MACE-MPA-0+D3(BJ) (machine-learned potential) gives Ca₂GeSiN₄ in I4̄, no. 82 (remark: without LO-TO splitting) a top optical phonon of 806 cm-1.
PBEsol+SOC gives CoAuCu in P3m1, no. 156 (+3% (112̄0) biaxial strain) a net moment of 0.58 μB/atom.
hybrid DFT (HSE06) gives Rb2BiSbO4 in C2 (+3% uniaxial strain along [100], other dimensions held) a computed smallest direct gap of 3.014 eV.
DFT-PBEsol predicts that NbNiPt in C2/c (+1.5% biaxial strain in the (001) plane) has a computed band gap of 0.00 eV.